According to HSE06-D3(BJ)//r2SCAN+rVV10, the reaction S-H* + ZnEt2 → S-ZnEt* + C2H6 (first ligand exchange) on Ge(100)-(2×1) with 0.5 ML SH and 0.5 ML H, one of each per dimer, every SH on the same side of the dimer row (periodic surface cell, 1.28 nm²) (remark: not checked against measurements) has an adsorption energy before reaction (negative if bound) of -0.73 eV, a reaction energy (from the separated reactants to the separated products) of -1.89 eV, a reaction energy (from the separated reactants to the separated products, at the best site found) of -2.00 eV, a reaction energy (from the separated reactants to the adsorbed products, before desorption) of -2.14 eV and a desorption energy of the gaseous product of 0.26 eV.
According to HSE06-D3(BJ)//r2SCAN+rVV10, the etch step (*O)3SiF + HCl(g) → (*O)2SiClF + *OH (HCl breaking the Si-O back bond) on low quartz SiO₂(10-10) with 7.6 vicinal silanols per square nanometre (supercell cross-section 1.31 nm²) (remark: not checked against measurements) has an adsorption energy before reaction (negative if bound) of -0.51 eV and a reaction energy (from the separated reactants to the product) of 0.21 eV.
According to RPBE//r2SCAN+rVV10, the etch step (*Si)GeF3 + F2(g) → *SiF + GeF4(g) (F2 breaking the last Ge-Si back bond; once the site has reacted with 2 F2; Ge in place of the reacting Si atom) on silicon (100)-(2×1) with a single fluorine on each dimer atom (1.18 nm^2 surface supercell) (remark: not checked against measurements) has an adsorption energy before reaction (negative if bound) of 0.14 eV.